DFT results

## cubic Cu₆ScO₈I [Fm3̄m]
DFT-r2SCAN results
heat of formation: -1.22 eV per atom

## orthorhombic Ni₂Pt₃Cu₃ [Immm]
DFT-r2SCAN results
heat of formation: -0.11 eV per atom

## Ca3Au2 [R-3]
DFT-r2SCAN results
heat of formation: -0.75 eV per atom

## tetragonal InAlSb₂ [I4̄2d]
r2SCAN+rVV10 results
heat of formation: -0.22 eV per atom

## tetragonal ScRh₄CuIn₂ [P4/mmm]
DFT-r2SCAN results
heat of formation: -0.59 eV per atom

## cubic NiRhZnIn [F4̄3m]
DFT-r2SCAN results
heat of formation: -0.31 eV per atom

## triclinic C₁₆H₂₀Br₄CdN₆O₈ [P1̄]
r2SCAN+rVV10 results
heat of formation: -0.38 eV per atom

## tetragonal CaLaIr₄Ga₄ [P4/mmm]
DFT-r2SCAN results
heat of formation: -0.73 eV per atom

## C10H17N3PbS2 [P-1]
r2SCAN+rVV10 results
heat of formation: -0.13 eV per atom

## Na3LiNiTeO6 [C2]
r2SCAN+U results
heat of formation: -1.73 eV per atom

## cubic MnRuBe₄ [F4̄3m]
DFT-r2SCAN results
heat of formation: -0.40 eV per atom

## hexagonal SbCl₅ [P6₃/mmc]
r2SCAN+rVV10 results
heat of formation: -0.88 eV per atom